Relaxed structures from a DFT study of the reaction O-WCl4* + N2H4 → O-WCl3(NHNH2)* + HCl (co-reactant's ligand exchange; following O-H* + WCl5 → O-WCl4* + HCl; the grafted W is bonded to one O and one OH of the surface) on α-cristobalite SiO2(101) with 4.9 single silanols per nm²

They can include metastable forms and reference structures, such as a clean host or a free molecule. Learned potentials proposed many of the starting structures, and made any amorphous part.

A slab (Cl3H18N2O64Si32W, net moment 1 μB), relaxed in r2SCAN+rVV10 with the first 40 atoms held:
120
Lattice="12.8567 0 0 -2.0524 12.6918 0 0 0 25" pbc="T T F"
H 7.08 2.814 6
H 3.353 5.987 6
H -0.375 9.16 6
H 8.755 12.333 6
H 1.73 0.184 6.474
H 10.859 3.357 6.474
H 7.132 6.53 6.474
H 3.405 9.703 6.474
O 5.86 1.102 7.332
O 2.133 4.275 7.332
O 11.262 7.448 7.332
O 7.535 10.621 7.332
Si 6.589 2.542 7.355
Si 2.862 5.715 7.355
Si -0.866 8.888 7.355
Si 8.264 12.061 7.355
Si 2.254 0.294 7.843
O 9.266 0.518 7.774
Si 11.383 3.467 7.843
O 5.539 3.691 7.774
Si 7.656 6.64 7.843
O 1.812 6.864 7.774
Si 3.929 9.813 7.843
O 10.942 10.037 7.774
O 0 2.816 7.898
O 9.129 5.989 7.898
O 5.402 9.162 7.898
O 1.675 12.335 7.898
Si 5.232 0.017 8.345
O 2.383 1.84 8.29
Si 1.505 3.19 8.345
O 11.512 5.013 8.29
Si 10.634 6.363 8.345
O 7.785 8.186 8.29
Si 6.907 9.536 8.345
O 4.058 11.358 8.29
O 7.806 2.577 8.414
O 4.078 5.75 8.414
O 0.351 8.923 8.414
O 9.48 12.096 8.414
Si 1.651 8.062 8.846
Si 9.106 1.719 8.856
O 10.407 2.675 8.865
Si 5.375 4.89 8.851
O 6.679 5.846 8.864
O 2.949 9.025 8.864
Si 10.786 11.238 8.855
O -0.776 12.201 8.861
O 5.23 0.68 9.819
O 1.509 3.863 9.806
O 10.614 7.004 9.829
O 6.93 10.188 9.819
O 5.169 4.295 10.338
O 1.473 7.443 10.326
O 8.929 1.14 10.358
O 10.665 10.657 10.361
O 0.029 2.256 11.249
Si 0.82 3.669 11.244
Si 4.554 0.505 11.268
O 9.178 5.413 11.341
Si 9.964 6.829 11.297
O 5.474 8.564 11.27
Si 6.267 9.971 11.268
O 1.679 11.803 11.284
O 3.576 1.735 11.615
O -0.185 4.888 11.567
O 8.973 8.064 11.626
O 5.237 11.19 11.56
Si 1.954 7.708 11.848
Si 9.404 1.382 11.891
Si 5.666 4.545 11.86
Si -1.748 10.932 11.898
O 7.118 3.893 12.095
O 3.419 7.098 12.129
O 2.077 9.301 12.09
O 10.872 0.78 12.172
O 9.501 2.95 12.238
O 5.818 6.119 12.16
O -1.637 12.515 12.191
O -0.286 10.337 12.265
O 5.736 0.479 12.377
Si 12.421 1.182 12.377
O 1.991 3.717 12.354
Si 8.645 4.312 12.411
O 11.153 6.873 12.393
Si 4.973 7.475 12.365
O 7.424 10.03 12.392
Si 1.286 10.669 12.366
Si -0.392 5.996 12.736
Si 5.007 12.319 12.687
O 8.346 0.583 12.843
Si 3.306 2.869 12.75
O 0.889 6.984 12.822
Si 8.764 9.193 12.781
O 10.03 10.196 12.843
O 4.597 3.836 12.851
O 5.314 8.07 13.836
O 1.79 11.226 13.822
O -0.176 1.82 13.851
O 8.747 4.888 13.918
H 0.75 1.842 14.138
O 4.651 11.541 14.116
O 2.869 2.207 14.164
O -0.712 5.278 14.158
H -0.317 4.42 14.336
H 9.615 5.136 14.254
O 8.595 8.552 14.254
H 7.746 8.137 14.442
H 4.58 8.205 14.454
H 3.517 1.714 14.692
H 5.388 11.23 14.661
Cl 2.603 8.736 15.243
W 2.732 11.11 15.453
Cl 4.917 0.708 15.919
H 0.686 9.145 16.655
N 1.287 11.023 16.679
Cl 4.518 10.705 16.906
N 0.527 9.984 17.201
H -0.458 10.23 17.188
H 1.049 11.882 17.169

A slab (Cl3H18N2O64Si32W, net moment 1 μB), relaxed in r2SCAN+rVV10 with the first 40 atoms held:
120
Lattice="12.8567 0 0 -2.0524 12.6918 0 0 0 25" pbc="T T F"
H 7.08 2.814 6
H 3.353 5.987 6
H -0.375 9.16 6
H 8.755 12.333 6
H 1.73 0.184 6.474
H 10.859 3.357 6.474
H 7.132 6.53 6.474
H 3.405 9.703 6.474
O 5.86 1.102 7.332
O 2.133 4.275 7.332
O 11.262 7.448 7.332
O 7.535 10.621 7.332
Si 6.589 2.542 7.355
Si 2.862 5.715 7.355
Si -0.866 8.888 7.355
Si 8.264 12.061 7.355
Si 2.254 0.294 7.843
O 9.266 0.518 7.774
Si 11.383 3.467 7.843
O 5.539 3.691 7.774
Si 7.656 6.64 7.843
O 1.812 6.864 7.774
Si 3.929 9.813 7.843
O 10.942 10.037 7.774
O 0 2.816 7.898
O 9.129 5.989 7.898
O 5.402 9.162 7.898
O 1.675 12.335 7.898
Si 5.232 0.017 8.345
O 2.383 1.84 8.29
Si 1.505 3.19 8.345
O 11.512 5.013 8.29
Si 10.634 6.363 8.345
O 7.785 8.186 8.29
Si 6.907 9.536 8.345
O 4.058 11.358 8.29
O 7.806 2.577 8.414
O 4.078 5.75 8.414
O 0.351 8.923 8.414
O 9.48 12.096 8.414
Si 9.103 1.721 8.845
Si 5.379 4.892 8.85
Si 1.651 8.064 8.85
Si 10.774 11.24 8.846
O 10.411 2.67 8.865
O 6.681 5.848 8.862
O 2.951 9.022 8.866
O -0.773 12.186 8.869
O 5.239 0.621 9.848
O 1.547 3.806 9.839
O 10.692 6.998 9.826
O 6.94 10.179 9.824
O 8.879 1.15 10.334
O 5.202 4.301 10.338
O 1.463 7.468 10.339
O 10.519 10.682 10.342
O 9.332 5.233 11.199
O 5.582 8.452 11.237
Si 4.678 0.35 11.339
O 0.243 2.036 11.267
Si 0.978 3.483 11.311
Si 10.08 6.666 11.276
Si 6.334 9.883 11.288
O 1.849 11.614 11.329
O -0.117 4.607 11.715
O 9.033 7.824 11.673
O 5.308 11.055 11.693
Si 9.465 1.292 11.832
O 3.648 1.516 11.762
Si 11.084 10.766 11.848
O 10.941 0.637 11.895
Si 5.754 4.484 11.85
Si 2.017 7.612 11.853
O -0.289 10.139 11.885
O 7.23 3.841 12.006
O 3.499 7.01 12.006
O 5.902 6.044 12.238
Si 12.444 1.012 12.329
O 9.628 2.842 12.279
Si 8.763 4.208 12.323
Si 5.029 7.399 12.344
O 2.094 9.166 12.29
Si 1.217 10.514 12.32
O 5.878 0.352 12.414
O 2.142 3.516 12.42
O 11.262 6.659 12.38
O 7.534 9.88 12.37
O -1.646 12.301 12.384
O 8.482 0.512 12.832
O 4.735 3.722 12.828
Si -0.273 5.816 12.777
O 1.017 6.779 12.812
Si 8.809 8.983 12.78
O 10.108 9.951 12.841
Si 5.153 12.212 12.825
Si 3.483 2.702 12.867
O 12.56 1.59 13.847
O 8.912 4.919 13.787
O 5.116 8.05 13.825
O 1.228 11.117 13.837
H -0.373 2.534 14.015
H 9.741 4.759 14.25
O -0.509 5.115 14.236
H 5.992 8.182 14.207
O 8.456 8.317 14.219
O 5.076 11.617 14.318
O 3.383 2.184 14.377
H 8.744 7.409 14.362
H -1.245 12.283 14.41
H 4.447 10.921 14.531
H 2.948 1.37 14.688
H -0.185 5.594 15.004
Cl -0.422 8.796 15.233
N -0.95 11.968 15.332
W 0.783 10.728 15.64
N 0.206 12.659 15.802
H -1.716 11.9 15.993
Cl 2.854 9.886 16.06
H 2.09 0.3 16.748
Cl 0.04 10.567 17.868

A slab (Cl4H19N2O64Si32W, net moment 1 μB), relaxed in r2SCAN+rVV10 with the first 40 atoms held:
122
Lattice="12.8567 0 0 -2.0524 12.6918 0 0 0 25" pbc="T T F"
H 7.08 2.814 6
H 3.353 5.987 6
H -0.375 9.16 6
H 8.755 12.333 6
H 1.73 0.184 6.474
H 10.859 3.357 6.474
H 7.132 6.53 6.474
H 3.405 9.703 6.474
O 5.86 1.102 7.332
O 2.133 4.275 7.332
O 11.262 7.448 7.332
O 7.535 10.621 7.332
Si 6.589 2.542 7.355
Si 2.862 5.715 7.355
Si -0.866 8.888 7.355
Si 8.264 12.061 7.355
Si 2.254 0.295 7.843
O 9.267 0.518 7.774
Si 11.383 3.467 7.843
O 5.539 3.691 7.774
Si 7.656 6.64 7.843
O 1.812 6.864 7.774
Si 3.929 9.813 7.843
O 10.941 10.037 7.774
O 0 2.816 7.898
O 9.129 5.989 7.898
O 5.402 9.162 7.898
O 1.675 12.335 7.898
Si 5.232 0.017 8.345
O 2.383 1.84 8.29
Si 1.505 3.19 8.345
O 11.512 5.013 8.29
Si 10.634 6.363 8.345
O 7.785 8.186 8.29
Si 6.907 9.536 8.345
O 4.058 11.358 8.29
O 7.806 2.577 8.414
O 4.078 5.75 8.414
O 0.351 8.923 8.414
O 9.481 12.096 8.414
Si 1.65 8.065 8.85
Si 10.775 11.239 8.849
Si 9.107 1.72 8.85
O 10.408 2.676 8.863
Si 5.379 4.89 8.851
O 6.678 5.85 8.863
O 2.951 9.022 8.867
O -0.77 12.185 8.866
O 5.234 0.636 9.838
O 1.541 3.833 9.821
O 10.672 7.011 9.821
O 6.92 10.176 9.826
O 8.923 1.141 10.345
O 5.206 4.295 10.342
O 10.534 10.673 10.34
O 1.461 7.489 10.351
O 0.181 2.108 11.246
O 9.261 5.316 11.226
Si 4.641 0.42 11.321
Si 0.913 3.552 11.277
Si 10.029 6.739 11.272
O 5.508 8.518 11.28
Si 6.296 9.935 11.291
O 1.827 11.675 11.354
O -0.144 4.725 11.624
O 9.002 7.927 11.634
O 3.613 1.603 11.691
O 5.287 11.135 11.661
Si 9.465 1.341 11.859
Si 5.726 4.503 11.863
Si 1.964 7.639 11.879
O -0.302 10.174 11.933
Si 11.076 10.829 11.855
O 10.938 0.71 12.036
O 7.2 3.887 12.082
O 3.445 7.039 12.086
O 9.597 2.905 12.24
O 5.85 6.076 12.212
O 2.072 9.202 12.313
Si 1.203 10.559 12.327
O -1.608 12.375 12.29
O 5.84 0.465 12.399
Si 12.474 1.073 12.366
O 2.087 3.621 12.381
Si 8.742 4.268 12.355
O 11.205 6.752 12.384
Si 4.988 7.427 12.358
O 7.48 9.941 12.386
O 8.436 0.575 12.837
Si 3.397 2.771 12.806
O 4.69 3.745 12.841
Si -0.357 5.861 12.759
O 0.943 6.831 12.836
Si 8.781 9.064 12.769
O 10.07 10.038 12.836
Si 5.101 12.286 12.786
O -0.225 1.774 13.824
O 8.935 4.943 13.824
O 5.111 8.031 13.866
O 1.265 11.15 13.858
H 9.825 4.886 14.198
O -0.707 5.169 14.188
H 6 8.23 14.19
O 8.407 8.379 14.194
O 4.862 11.548 14.208
H 0.549 1.528 14.346
O 3.031 2.173 14.258
H -0.321 4.305 14.369
H 8.818 7.537 14.416
H 3.293 9.782 14.565
H 3.635 1.609 14.759
H 4.365 12.048 14.874
H 3.422 7.699 15.151
H 1.783 7.895 15.177
Cl -0.398 9.105 15.215
N 2.824 9.574 15.451
N 2.652 8.152 15.635
W 1.011 10.895 15.677
Cl -0.769 12.31 15.987
Cl 2.576 12.682 16.069
H 3.469 9.876 16.177
Cl 1.235 10.25 17.849

A slab (Cl4H19N2O64Si32W, net moment 1 μB), relaxed in r2SCAN+rVV10 with the first 40 atoms held:
122
Lattice="12.8567 0 0 -2.0524 12.6918 0 0 0 25" pbc="T T F"
H 7.08 2.814 6
H 3.353 5.987 6
H -0.375 9.16 6
H 8.755 12.333 6
H 1.73 0.184 6.474
H 10.859 3.357 6.474
H 7.132 6.53 6.474
H 3.405 9.703 6.474
O 5.86 1.102 7.332
O 2.133 4.275 7.332
O 11.262 7.448 7.332
O 7.535 10.621 7.332
Si 6.589 2.542 7.355
Si 2.862 5.715 7.355
Si -0.866 8.888 7.355
Si 8.264 12.061 7.355
Si 2.254 0.295 7.843
O 9.267 0.518 7.774
Si 11.383 3.467 7.843
O 5.539 3.691 7.774
Si 7.656 6.64 7.843
O 1.812 6.864 7.774
Si 3.929 9.813 7.843
O 10.941 10.037 7.774
O 0 2.816 7.898
O 9.129 5.989 7.898
O 5.402 9.162 7.898
O 1.675 12.335 7.898
Si 5.232 0.017 8.345
O 2.383 1.84 8.29
Si 1.505 3.19 8.345
O 11.512 5.013 8.29
Si 10.634 6.363 8.345
O 7.785 8.186 8.29
Si 6.907 9.536 8.345
O 4.058 11.358 8.29
O 7.806 2.577 8.414
O 4.078 5.75 8.414
O 0.351 8.923 8.414
O 9.481 12.096 8.414
Si 1.652 8.064 8.846
Si 10.774 11.242 8.832
Si 9.103 1.718 8.852
O 10.408 2.673 8.862
Si 5.379 4.892 8.851
O 6.68 5.85 8.861
O 2.95 9.023 8.866
O -0.772 12.186 8.87
O 5.24 0.64 9.837
O 1.56 3.811 9.834
O 10.664 7.003 9.83
O 6.956 10.171 9.825
O 8.904 1.133 10.341
O 5.199 4.316 10.344
O 1.47 7.466 10.339
O 10.519 10.645 10.311
Si 4.665 0.435 11.332
O 0.135 2.171 11.29
Si 0.961 3.561 11.309
O 9.315 5.312 11.294
Si 10.055 6.743 11.301
O 5.528 8.54 11.287
Si 6.341 9.939 11.295
O 1.808 11.718 11.358
O 5.349 11.151 11.648
O 3.653 1.629 11.713
O -0.038 4.792 11.651
O 9.038 7.935 11.688
Si 2.027 7.683 11.84
Si -1.731 10.845 11.782
Si 9.466 1.316 11.85
Si 5.747 4.529 11.856
O -0.277 10.145 11.882
O 10.938 0.658 11.97
O 7.213 3.875 12.019
O 3.484 7.043 12.05
O 9.616 2.879 12.229
O 5.897 6.098 12.213
O 2.138 9.25 12.209
O -1.576 12.39 12.203
Si 12.458 1.061 12.34
Si 1.225 10.576 12.321
O 5.867 0.439 12.405
O 2.113 3.58 12.433
Si 8.743 4.232 12.369
O 11.257 6.788 12.393
Si 5.027 7.442 12.373
O 7.542 9.941 12.384
O 4.708 3.808 12.845
Si -0.287 5.925 12.762
Si 8.849 9.098 12.799
O 10.173 10.059 12.843
Si 5.123 12.265 12.805
O 8.458 0.562 12.857
Si 3.467 2.776 12.855
O 0.957 6.981 12.858
O -0.237 1.69 13.824
O 8.838 4.844 13.866
O 5.294 7.986 13.874
O 1.175 11.058 13.857
O -0.58 5.304 14.237
H 0.31 8.301 14.241
H 4.876 8.802 14.177
O 4.919 11.469 14.191
H 9.709 4.916 14.27
O 8.771 8.531 14.312
H -1.403 9.797 14.253
O 3.39 2.211 14.351
H 0.118 1.11 14.512
H -0.128 4.489 14.48
H 2.849 1.462 14.633
H 7.974 8.054 14.566
H 4.303 11.784 14.869
N 0.113 8.729 15.153
N -0.917 9.692 15.153
W 0.982 10.624 15.717
Cl 2.848 9.189 15.78
Cl -0.512 12.564 15.822
H 0.024 8.035 15.891
H 11.28 9.561 15.915
Cl 2.56 12.198 16.392
Cl 0.213 10.03 17.84

A slab (Cl4H19N2O64Si32W, net moment 1 μB), relaxed in r2SCAN+rVV10 with the first 40 atoms held:
122
Lattice="12.8567 0 0 -2.0524 12.6918 0 0 0 25" pbc="T T F"
H 7.08 2.814 6
H 3.353 5.987 6
H -0.375 9.16 6
H 8.755 12.333 6
H 1.73 0.184 6.474
H 10.859 3.357 6.474
H 7.132 6.53 6.474
H 3.405 9.703 6.474
O 5.86 1.102 7.332
O 2.133 4.275 7.332
O 11.262 7.448 7.332
O 7.535 10.621 7.332
Si 6.589 2.542 7.355
Si 2.862 5.715 7.355
Si -0.866 8.888 7.355
Si 8.264 12.061 7.355
Si 2.254 0.295 7.843
O 9.267 0.518 7.774
Si 11.383 3.467 7.843
O 5.539 3.691 7.774
Si 7.656 6.64 7.843
O 1.812 6.864 7.774
Si 3.929 9.813 7.843
O 10.941 10.037 7.774
O 0 2.816 7.898
O 9.129 5.989 7.898
O 5.402 9.162 7.898
O 1.675 12.335 7.898
Si 5.232 0.017 8.345
O 2.383 1.84 8.29
Si 1.505 3.19 8.345
O 11.512 5.013 8.29
Si 10.634 6.363 8.345
O 7.785 8.186 8.29
Si 6.907 9.536 8.345
O 4.058 11.358 8.29
O 7.806 2.577 8.414
O 4.078 5.75 8.414
O 0.351 8.923 8.414
O 9.481 12.096 8.414
Si 1.648 8.066 8.845
Si 10.777 11.24 8.845
Si 9.108 1.719 8.852
O 10.408 2.677 8.862
Si 5.377 4.889 8.852
O 6.679 5.846 8.864
O 2.952 9.021 8.869
O -0.769 12.186 8.866
O 5.249 0.647 9.833
O 1.555 3.848 9.813
O 10.662 6.999 9.829
O 6.923 10.16 9.833
O 8.946 1.132 10.347
O 5.18 4.289 10.338
O 1.429 7.496 10.343
O 10.552 10.672 10.338
O 0.218 2.098 11.215
Si 4.69 0.393 11.32
Si 0.941 3.544 11.267
O 9.305 5.315 11.299
Si 10.065 6.742 11.307
O 5.6 8.463 11.325
Si 6.356 9.893 11.32
O 1.921 11.623 11.334
O -0.116 4.703 11.642
O 3.624 1.53 11.725
O 9.053 7.932 11.693
O 5.32 11.073 11.709
Si 1.997 7.602 11.847
Si -1.725 10.834 11.836
Si 9.503 1.329 11.859
Si 5.738 4.458 11.851
O -0.244 10.171 11.887
O 10.982 0.708 12.035
O 7.213 3.825 11.992
O 3.476 6.987 11.96
O 9.617 2.889 12.248
O 5.859 6.016 12.25
Si 12.521 1.069 12.345
O 2.114 9.158 12.334
Si 1.26 10.525 12.295
O -1.543 12.382 12.263
O 5.9 0.449 12.382
O 2.126 3.595 12.36
Si 8.729 4.235 12.367
O 11.277 6.757 12.382
Si 5 7.376 12.363
O 7.559 9.939 12.39
O 8.491 0.537 12.838
Si 3.416 2.729 12.805
O 4.728 3.671 12.841
Si -0.308 5.846 12.774
O 1.01 6.8 12.845
Si 8.867 9.088 12.822
O 10.16 10.057 12.85
Si 5.15 12.26 12.791
O -0.164 1.772 13.804
O 5.107 8.003 13.848
O 1.3 11.141 13.829
O 8.761 4.84 13.868
H 0.69 1.652 14.242
O -0.617 5.165 14.214
O 4.878 11.568 14.235
O 3.007 2.158 14.262
H -0.391 4.233 14.315
H 9.611 5.082 14.25
O 8.707 8.48 14.308
H 4.393 7.799 14.495
H 7.871 8.055 14.519
H 3.39 9.831 14.458
H 3.604 1.598 14.777
H 2.024 7.891 14.906
H 4.426 12.122 14.888
Cl -0.271 9.035 15.199
N 2.932 9.61 15.346
N 2.867 8.157 15.418
W 1.072 10.875 15.636
H 3.619 9.894 16.043
Cl 4.626 0.004 16.079
Cl -0.73 12.202 16.07
H 2.657 7.937 16.389
Cl 1.425 10.126 17.792

A slab (Cl4H19N2O64Si32W, net moment 1 μB), relaxed in r2SCAN+rVV10 with the first 40 atoms held:
122
Lattice="12.8567 0 0 -2.0524 12.6918 0 0 0 25" pbc="T T F"
H 7.08 2.814 6
H 3.353 5.987 6
H -0.375 9.16 6
H 8.755 12.333 6
H 1.73 0.184 6.474
H 10.859 3.357 6.474
H 7.132 6.53 6.474
H 3.405 9.703 6.474
O 5.86 1.102 7.332
O 2.133 4.275 7.332
O 11.262 7.448 7.332
O 7.535 10.621 7.332
Si 6.589 2.542 7.355
Si 2.862 5.715 7.355
Si -0.866 8.888 7.355
Si 8.264 12.061 7.355
Si 2.254 0.294 7.843
O 9.266 0.518 7.774
Si 11.383 3.467 7.843
O 5.539 3.691 7.774
Si 7.656 6.64 7.843
O 1.812 6.864 7.774
Si 3.929 9.813 7.843
O 10.942 10.037 7.774
O 0 2.816 7.898
O 9.129 5.989 7.898
O 5.402 9.162 7.898
O 1.675 12.335 7.898
Si 5.232 0.017 8.345
O 2.383 1.84 8.29
Si 1.505 3.19 8.345
O 11.512 5.013 8.29
Si 10.634 6.363 8.345
O 7.785 8.186 8.29
Si 6.907 9.536 8.345
O 4.058 11.358 8.29
O 7.806 2.577 8.414
O 4.078 5.75 8.414
O 0.351 8.923 8.414
O 9.48 12.096 8.414
Si 9.103 1.719 8.843
Si 10.775 11.241 8.844
O 10.409 2.67 8.865
Si 5.381 4.892 8.852
O 6.68 5.85 8.862
Si 1.65 8.063 8.853
O 2.95 9.023 8.866
O -0.771 12.187 8.869
O 5.269 0.623 9.845
O 1.537 3.803 9.838
O 10.674 7.012 9.822
O 6.929 10.18 9.823
O 8.872 1.127 10.321
O 5.217 4.304 10.346
O 10.529 10.685 10.341
O 1.463 7.483 10.35
O 9.296 5.306 11.239
O 5.523 8.498 11.25
Si 4.66 0.393 11.32
O 0.153 2.131 11.319
Si 0.925 3.553 11.307
Si 10.047 6.737 11.279
Si 6.291 9.921 11.28
O 1.784 11.683 11.307
O 5.274 11.115 11.649
O 3.657 1.606 11.672
O -0.104 4.746 11.654
O 9.018 7.923 11.65
Si 9.442 1.308 11.821
O 10.905 0.628 11.923
Si 5.755 4.516 11.862
Si 1.984 7.65 11.876
O -0.318 10.181 11.947
Si 11.065 10.835 11.851
O 7.225 3.886 12.071
O 3.462 7.046 12.063
O 9.619 2.868 12.201
O 5.87 6.082 12.225
Si 8.774 4.238 12.349
O 2.079 9.223 12.266
Si 1.2 10.562 12.297
O -1.631 12.377 12.335
Si 12.398 1.06 12.362
O 2.106 3.584 12.409
O 11.223 6.766 12.389
Si 5 7.436 12.363
O 7.476 9.929 12.381
O 5.81 0.358 12.454
O 8.423 0.57 12.821
Si 3.445 2.763 12.793
O 4.723 3.749 12.84
Si -0.33 5.894 12.777
O 0.963 6.862 12.845
Si 8.776 9.064 12.772
O 10.057 10.061 12.848
Si 5.121 12.238 12.817
O 12.479 1.715 13.842
O 8.978 4.874 13.832
O 5.126 8.072 13.846
O 1.284 11.179 13.824
H 9.878 4.839 14.184
O -0.7 5.213 14.208
H 6.01 8.2 14.21
O 8.435 8.411 14.218
O 3.159 2.114 14.251
O 5.098 11.6 14.292
H 1.689 0.261 14.447
H -0.217 4.419 14.46
H 8.897 7.609 14.479
H 4.462 10.925 14.549
H 12.4 1.067 14.577
H 3.886 1.683 14.724
H 10.78 11.407 15.014
Cl -0.499 9.263 15.21
N -0.475 12.533 15.373
N -1.897 12.268 15.533
W 1.087 10.933 15.645
Cl 2.756 9.402 15.946
H 1.798 0.607 16.008
Cl 4.597 0.025 16.126
H 10.838 12.011 16.51
Cl 0.284 11.046 17.81

A slab (Cl4H15O64Si32W, net moment 1 μB), relaxed in r2SCAN+rVV10 with the first 40 atoms held:
116
Lattice="12.8567 0 0 -2.0524 12.6918 0 0 0 25" pbc="T T F"
H 7.08 2.814 6
H 3.353 5.987 6
H -0.375 9.16 6
H 8.755 12.333 6
H 1.73 0.184 6.474
H 10.859 3.357 6.474
H 7.132 6.53 6.474
H 3.405 9.703 6.474
O 5.86 1.102 7.332
O 2.133 4.275 7.332
O 11.262 7.448 7.332
O 7.535 10.621 7.332
Si 6.589 2.542 7.355
Si 2.862 5.715 7.355
Si -0.866 8.888 7.355
Si 8.264 12.061 7.355
Si 2.254 0.294 7.843
O 9.266 0.518 7.774
Si 11.383 3.467 7.843
O 5.539 3.691 7.774
Si 7.656 6.64 7.843
O 1.812 6.864 7.774
Si 3.929 9.813 7.843
O 10.942 10.037 7.774
O 0 2.816 7.898
O 9.129 5.989 7.898
O 5.402 9.162 7.898
O 1.675 12.335 7.898
Si 5.232 0.017 8.345
O 2.383 1.84 8.29
Si 1.505 3.19 8.345
O 11.512 5.013 8.29
Si 10.634 6.363 8.345
O 7.785 8.186 8.29
Si 6.907 9.536 8.345
O 4.058 11.358 8.29
O 7.806 2.577 8.414
O 4.078 5.75 8.414
O 0.351 8.923 8.414
O 9.48 12.096 8.414
Si 10.775 11.239 8.847
Si 9.108 1.719 8.854
O 10.408 2.676 8.863
Si 5.379 4.892 8.856
O 6.68 5.848 8.863
Si 1.65 8.064 8.851
O 2.949 9.024 8.866
O -0.771 12.185 8.867
O 5.238 0.633 9.843
O 1.52 3.84 9.817
O 10.66 7.009 9.822
O 6.941 10.18 9.819
O 8.937 1.139 10.35
O 1.462 7.485 10.349
O 10.53 10.671 10.337
O 5.198 4.325 10.36
O 0.144 2.123 11.247
O 9.235 5.323 11.234
O 5.482 8.507 11.215
Si 4.629 0.418 11.321
Si 0.875 3.568 11.265
Si 10.003 6.747 11.268
Si 6.268 9.925 11.257
O 1.759 11.698 11.317
O -0.175 4.744 11.617
O 8.976 7.941 11.616
O 5.252 11.13 11.59
O 3.62 1.621 11.689
Si 9.43 1.341 11.882
Si 5.696 4.536 11.891
Si 1.947 7.651 11.884
Si 11.036 10.841 11.86
O -0.346 10.181 11.983
O 10.909 0.735 12.114
O 7.166 3.917 12.119
O 3.431 7.077 12.112
O 9.545 2.907 12.257
O 5.818 6.103 12.264
O 2.04 9.225 12.28
Si 1.173 10.569 12.29
O -1.637 12.389 12.283
O 5.796 0.394 12.432
Si 12.455 1.094 12.385
O 2.057 3.634 12.361
Si 8.714 4.284 12.373
O 11.173 6.773 12.385
Si 4.973 7.473 12.362
O 7.425 9.931 12.385
O 8.384 0.558 12.826
Si 3.366 2.789 12.793
Si -0.385 5.883 12.754
O 0.913 6.849 12.826
Si 8.738 9.067 12.759
O 10.014 10.06 12.832
Si 5.079 12.227 12.779
O 4.653 3.766 12.857
O -0.183 1.775 13.846
O 8.933 4.966 13.835
O 5.167 8.184 13.816
O 1.29 11.207 13.826
H 0.717 1.75 14.202
O 2.935 2.179 14.228
H 9.83 4.912 14.192
O -0.753 5.192 14.179
H 6.057 8.139 14.192
O 8.376 8.37 14.181
H 4.978 10.531 14.235
O 4.893 11.489 14.201
H -0.326 4.358 14.402
H 8.817 7.546 14.411
H 3.542 1.673 14.79
Cl -0.435 9.263 15.302
W 0.981 11.071 15.598
Cl 4.452 0.172 16.111
Cl -0.742 12.242 16.455
Cl 2.272 9.791 16.922

A slab (Cl3H18N2O64Si32W, net moment 1 μB), relaxed in r2SCAN+rVV10 with the first 40 atoms held:
120
Lattice="12.8567 0 0 -2.0524 12.6918 0 0 0 25" pbc="T T F"
H 7.08 2.814 6
H 3.353 5.987 6
H -0.375 9.16 6
H 8.755 12.333 6
H 1.73 0.184 6.474
H 10.859 3.357 6.474
H 7.132 6.53 6.474
H 3.405 9.703 6.474
O 5.86 1.102 7.332
O 2.133 4.275 7.332
O 11.262 7.448 7.332
O 7.535 10.621 7.332
Si 6.589 2.542 7.355
Si 2.862 5.715 7.355
Si -0.866 8.888 7.355
Si 8.264 12.061 7.355
Si 2.254 0.294 7.843
O 9.266 0.518 7.774
Si 11.383 3.467 7.843
O 5.539 3.691 7.774
Si 7.656 6.64 7.843
O 1.812 6.864 7.774
Si 3.929 9.813 7.843
O 10.942 10.037 7.774
O 0 2.816 7.898
O 9.129 5.989 7.898
O 5.402 9.162 7.898
O 1.675 12.335 7.898
Si 5.232 0.017 8.345
O 2.383 1.84 8.29
Si 1.505 3.19 8.345
O 11.512 5.013 8.29
Si 10.634 6.363 8.345
O 7.785 8.186 8.29
Si 6.907 9.536 8.345
O 4.058 11.358 8.29
O 7.806 2.577 8.414
O 4.078 5.75 8.414
O 0.351 8.923 8.414
O 9.48 12.096 8.414
Si 9.103 1.721 8.845
Si 1.648 8.063 8.848
Si 10.776 11.241 8.846
O 10.412 2.669 8.866
Si 5.379 4.893 8.851
O 6.681 5.849 8.862
O 2.951 9.019 8.867
O -0.772 12.188 8.869
O 1.553 3.813 9.835
O 10.693 7.003 9.824
O 6.951 10.16 9.832
O 5.24 0.613 9.851
O 8.873 1.158 10.337
O 5.203 4.307 10.341
O 1.432 7.465 10.332
O 10.535 10.69 10.347
O 0.256 2.031 11.249
O 9.323 5.244 11.19
Si 4.684 0.364 11.348
Si 0.977 3.485 11.3
Si 10.076 6.673 11.272
O 5.567 8.484 11.294
Si 6.35 9.898 11.305
O 1.874 11.621 11.38
O 3.651 1.537 11.747
O -0.131 4.599 11.695
O 9.036 7.837 11.67
O 5.356 11.104 11.682
Si 9.467 1.308 11.83
Si 2.002 7.598 11.84
O 10.943 0.654 11.88
Si 5.748 4.501 11.855
O 3.481 6.975 11.944
O -0.273 10.162 11.91
Si 11.098 10.778 11.853
O 7.224 3.859 12.016
O 5.887 6.062 12.242
Si 12.444 1.027 12.321
O 9.626 2.859 12.274
Si 8.758 4.224 12.321
O 2.089 9.146 12.287
O 5.889 0.393 12.421
O 2.134 3.528 12.416
O 11.258 6.654 12.378
Si 4.986 7.401 12.353
O 7.545 9.876 12.397
Si 1.24 10.511 12.359
O -1.652 12.313 12.401
O 8.497 0.529 12.845
O 4.731 3.734 12.833
Si -0.281 5.802 12.764
O 1.011 6.761 12.808
Si 8.831 8.983 12.794
O 10.122 9.965 12.847
Si 5.158 12.24 12.824
Si 3.478 2.718 12.857
O 12.547 1.624 13.832
O 8.911 4.943 13.781
O 4.954 7.993 13.856
O 1.257 11.071 13.884
H 12.436 2.568 13.989
H 9.757 4.824 14.225
O -0.524 5.086 14.217
O 8.565 8.314 14.244
H 5.703 8.48 14.207
H 8.631 7.355 14.302
O 5.037 11.56 14.278
O 3.38 2.175 14.361
H -1.482 12.182 14.413
H 2.785 1.459 14.647
H 4.215 11.605 14.778
H -0.174 5.534 14.991
Cl -0.207 8.868 15.186
N -1.145 11.961 15.35
N 1.976 0.128 15.744
W 0.65 10.952 15.689
H -1.884 11.834 16.037
Cl 2.708 11.482 16.535
H 1.786 0.523 16.663
Cl -0.2 10.666 17.87
